Simulation summary

crystal & symmetry & case & theory & remark & result \\
\hline
Nb2MoS5Se & Cm, no. 8 & - & HSE06+D3(BJ) & doubtful & theoretical Eg 0.21 eV \\
Cr2AlGaS6 & Cm & - & rVV10 & - & G_Hill 24.38 GPa; E_Hill 62.43 GPa; highest Γ-point phonon frequency of the simulation cell 476.6 cm⁻¹; highest spin moment of any atom 2.797 μ_B; excess enthalpy over a mechanical mixture of Cmc21 CrAlS3 and Cmc21 CrGaS3 0.100 meV per atom; ν_VRH 0.281 \\
In2Ga5P7 & R3m, no. 160 & - & r2SCAN & - & electron band mass 0.15 mₑ \\
AcHgO6I & P312, no. 149 & under biaxial strain of -1.5% in the (0001) plane & AM05 & - & theoretical Eg 1.65 eV \\
CaMgGe3 & Pmn21 & - & LDA & - & E_f -0.19 eV/atom \\
Ba2Mg2TeSe3 & Pm, no. 6 & - & PBEsol & - & total (electronic + ionic) dielectric constant 16.0 \\
CdPtAl5 & P4/mmm, no. 123 & - & r2SCAN & - & volume per atom 17.6 Å^3/atom \\
YAgS2 & P-42_1m, no. 113 & - & r2SCAN+rVV10 & - & harmonic average of the effective mass of holes over crystal directions 0.651 mₑ \\
In2Ga2AsSbP2 & Pm, no. 6 & P = 2 GPa & PBEsol & - & lowest zone-center optical phonon frequency (negative if imaginary) 38.02 cm⁻¹ \\
TaMoB2 & Amm2, no. 38 & - & HSE03 & - & theoretical Eg 0.00 eV \\
Mg3Cd3Se2Te4 & P3m1 & - & r2SCAN & - & volume per atom 32.0 Å^3/atom \\
ZnCrF6 & R-3, no. 148 & +1.2% axial strain in the [0001] direction & mBJ & - & highest spin moment of any atom 1.601 μ_B \\
Cd2SnSiAs4 & I-4, no. 82 & - & PBEsol & - & elastic constant C44 37.46 GPa; ν_VRH 0.302; polycrystalline longitudinal sound velocity 4.232 km/s; S-wave velocity of the polycrystalline material 2.254 km/s; Debye characteristic temperature from elastic data 253.9 K \\
K2CaCdSb2 & P-4m2 & - & HSE06 & without LO-TO splitting & maximum zone-center phonon frequency (no LO-TO splitting) 207 cm⁻¹ \\
La3Zn2 & I4/mmm & - & LDA & - & E_f -0.22 eV/atom \\
Au5Al & Cmmm & - & HSE06 & - & theoretical Eg 0.00 eV \\
AuGa & I41/amd & - & LDA & - & DOS near EF (about ±0.2 eV) 0.419 states/eV per atom; mean Fermi velocity ⟨vF⟩ 7.583 10⁵ m/s \\
Mn2FeIn & F-43m, no. 216 & - & MACE-MPA-0 (machine-learned potential) & not the ground state & E_f 0.24 eV/atom \\
Sn3S2Se4 & P-3m1, no. 164 & - & HSE12s & - & theoretical Eg 1.26 eV \\
SnSe2 & R-3m & - & rVV10 & without LO-TO splitting & maximum zone-center phonon frequency (no LO-TO splitting) 223 cm⁻¹ \\
LuBiO2I2 & P4mm, no. 99 & - & optB88-vdW & - & electron band mass 0.24 mₑ \\
Mg2STe & P3m1, no. 156 & -1% axial strain in the [0001] direction & HSE06 & - & mean lateral strain ε_lat 0.308 % \\
TiAg5 & P4/mmm, no. 123 & lattice parameters set to HfAg5 values & r2SCAN & without LO-TO splitting & maximum zone-center phonon frequency (no LO-TO splitting) 195 cm⁻¹ \\
CoPt3 & Pm-3m, no. 221 & +3.6% [110]/[001] shear strain & r2SCAN & doubtful & DOS near EF (about ±0.2 eV) 0.791 states/eV per atom; mean Fermi velocity ⟨vF⟩ 4.155 10⁵ m/s; spin polarisation near the Fermi level -14.14 % \\
HgGaAlTe2Se2 & C2, no. 5 & - & rMS-RPBEl & - & volume per atom 30.6 Å^3/atom \\
MgSc2Zr & P4/mmm, no. 123 & - & HSE06 & doubtful: it includes the strain energy of another functional's geometry & E_f -0.06 eV/atom \\
TiW2O8 & C2/m, no. 12 & - & LDA & doubtful: it includes the strain energy of another functional's geometry & E_f -2.62 eV/atom \\
Ni3Sn & P63/mmc & -1.6% biaxial strain in the (10-10) plane & r2SCAN+rVV10 & - & DOS near EF (about ±0.2 eV) 0.549 states/eV per atom; E(ε) − E(0) 7.174 meV per atom; average in-plane stress (tensile positive) -5.887 GPa \\
LiSiNO & R3m, no. 160 & - & PET-OMat-S (machine-learned potential) & - & bulk modulus B0 120 GPa \\
beryllium telluride & P-3m1, no. 164 & - & PET-OMAD-S+D3(BJ) (machine-learned potential) & - & volume per atom 21.4 Å^3/atom \\
Nb2CrZn & P4/mmm, no. 123 & - & PET-OMat-S (machine-learned potential) & - & volume per atom 15.8 Å^3/atom \\
RbCdTlCl6 & P312, no. 149 & - & rev-vdW-DF2 & - & electron band mass 0.78 mₑ \\